First-principles data

formula	system	functional	remark	result
the reaction WBr* → W* + Br* on Si-terminated tetragonal WSi2(112)	-	optB88-vdW//rev-vdW-DF2	the same calculation in rev-vdW-DF2 missed its lab check	transition-state energy relative to the adsorbed reactant 1.19 eV
the aqueous equilibrium C2H5O7P2³⁻ ⇌ C2H4O7P2⁴⁻ + H⁺	ligand, in any protonation state: 1-hydroxyethane-1,1-diphosphonate	ωB97M-V/SMD//B3LYP-D4 with no outer waters and a literature proton hydration energy	this method missed its lab check; the method's mean absolute error on like measurements is 3.0 log units	pK_a at 25 °C 18.7; standard Gibbs free energy change for the reaction at 25 °C 106.8 kJ/mol